Computed values

1. tetragonal BaPb$_{2}$Sn$_{3}$O$_{9}$ (space group P4/mmm, No. 123): MACE-MPA-0 (machine-learned potential) ΔH$_{f}$ -1.78 eV per atom
2. cubic PtCuAl (space group F-43m, No. 216): DFT (PBEsol) ΔH$_{f}$ -0.25 eV per atom
3. monoclinic ordered W$_{0.5}$Mo$_{0.5}$S$_{2}$ (space group Pm, No. 6): DFT-LDA (remark: doubtful: it includes the strain energy of another functional's geometry) ΔH$_{f}$ -1.06 eV per atom
4. CaMg$_{2}$I$_{6}$, freestanding sheet: r2SCAN meta-GGA (remark: doubtful: it includes the strain energy of another functional's geometry) ΔH$_{f}$ -1.57 eV per atom
5. monoclinic Pt$_{2}$CdCoO$_{4}$ (space group P2/m, No. 10): DFT-LDA (remark: doubtful: it includes the strain energy of another functional's geometry) ΔH$_{f}$ -0.91 eV per atom
6. bilayer Ruddlesden-Popper Sr$_{3}$Mo$_{2}$O$_{7}$: DFT (PBE) ΔH$_{f}$ -2.46 eV per atom
7. trigonal Au$_{3}$AgIn (space group P3m1, No. 156): LAK (remark: doubtful: it includes the strain energy of another functional's geometry) ΔH$_{f}$ 0.03 eV per atom
8. hexagonal NbWMoC$_{3}$ (space group P-6m2, No. 187), P-6m2 configuration, 14% heteroatomic pairs: PET-OMat-S (machine-learned potential) ΔH$_{f}$ -0.21 eV per atom
9. CaSc2Si2O8 (space group P-3c1): vdW-DF-cx (remark: doubtful: it includes the strain energy of another functional's geometry) ΔH$_{f}$ -3.22 eV per atom
10. Hf2ZrGeO8 (space group Amm2): MACE-MPA-0 (machine-learned potential) ΔH$_{f}$ -3.06 eV per atom
11. tetragonal CaAgCoAs$_{2}$ (space group I-4m2, No. 119): r2SCAN meta-GGA (remark: doubtful: it includes the strain energy of another functional's geometry) ΔH$_{f}$ -0.38 eV per atom
12. trigonal ordered AlP$_{0.25}$As$_{0.375}$Sb$_{0.375}$ (space group P3m1, No. 156): MACE-MPA-0 (machine-learned potential) ΔH$_{f}$ -0.35 eV per atom
13. cubic K$_{2}$InMnF$_{6}$ (space group Fm-3m, No. 225): PBE+U ΔH$_{f}$ -2.81 eV per atom
14. monoclinic HfTi$_{2}$NbSi$_{8}$ (space group Pm, No. 6): rVV10 (remark: doubtful: it includes the strain energy of another functional's geometry) ΔH$_{f}$ -0.38 eV per atom
15. CuPt-ordered GaP$_{0.5}$As$_{0.5}$: r2SCAN+D4 ΔH$_{f}$ -0.48 eV per atom
16. TeSe (space group P63mc): revPBE+D3(BJ) (remark: doubtful: it relaxed to a cell whose proportions differ from the given one's by over 8%) ΔH$_{f}$ 0.51 eV per atom
17. trigonal ordered SnS$_{0.5}$Se$_{0.5}$Te (space group P3m1, No. 156): PET-OMAD-S (machine-learned potential) (remark: doubtful: it includes the strain energy of another functional's geometry) ΔH$_{f}$ -0.14 eV per atom
18. tetragonal InGaScAs$_{3}$ (space group I4mm, No. 107): r2SCAN meta-GGA (remark: doubtful: it includes the strain energy of another functional's geometry) ΔH$_{f}$ -0.53 eV per atom
19. tetragonal In$_{2}$PN (space group P-4m2, No. 115): DFT (PBE) ΔH$_{f}$ 0.08 eV per atom
20. cubic ordered Ba$_{0.875}$Ca$_{0.125}$PbO$_{3}$ (space group Pm-3m, No. 221): DFT-LDA (remark: doubtful: it includes the strain energy of another functional's geometry) ΔH$_{f}$ -2.06 eV per atom
21. trigonal ordered W$_{0.5}$Mo$_{0.5}$SSe (space group P3m1, No. 156): LAK (remark: doubtful: it includes the strain energy of another functional's geometry) ΔH$_{f}$ -0.70 eV per atom
22. rhombohedral SrAl$_{2}$B$_{2}$O$_{7}$ (space group R32, No. 155): DFT (PBEsol) ΔH$_{f}$ -2.89 eV per atom
23. LiNbSO (space group Imm2): DFT (PBEsol) (remark: doubtful: it includes the strain energy of another functional's geometry) ΔH$_{f}$ -1.62 eV per atom
24. willemite-II Si$_{3}$N$_{4}$: PBE+D3(BJ) (remark: doubtful: it includes the strain energy of another functional's geometry) ΔH$_{f}$ -1.26 eV per atom; vs experiment: Si3N4 (β, P63): formation enthalpy -827.8 kJ/mol, or -1.226 eV/atom
25. monoclinic ordered Ta$_{0.25}$Nb$_{0.75}$P (space group C2/m, No. 12): r2SCAN meta-GGA ΔH$_{f}$ -0.66 eV per atom
26. cubic ordered ScSe$_{0.75}$S$_{0.25}$ (space group Pm-3m, No. 221): r2SCAN meta-GGA ΔH$_{f}$ -1.89 eV per atom
27. orthorhombic Ag$_{3}$Zn$_{3}$Pb$_{2}$ (space group Pmm2, No. 25): DFT (PBE) ΔH$_{f}$ 0.07 eV per atom
28. trigonal ordered VSe$_{0.5}$Te$_{1.5}$ (space group P3m1, No. 156): MACE-MPA-0 (machine-learned potential) (remark: doubtful: it includes the strain energy of another functional's geometry) ΔH$_{f}$ -0.37 eV per atom
29. rhombohedral ordered K$_{0.8}$Li$_{0.2}$F (space group R-3m, No. 166): WC ΔH$_{f}$ -2.81 eV per atom
30. B4NPAs2 (space group R3m): PET-OMat-S (machine-learned potential) ΔH$_{f}$ 0.02 eV per atom
31. rhombohedral GeBi$_{2}$P$_{2}$I$_{2}$ (space group R-3m, No. 166): r2SCAN+rVV10 ΔH$_{f}$ -0.19 eV per atom
32. RuCoPtNi (space group Pmmm): DFT (PBEsol) ΔH$_{f}$ 0.11 eV per atom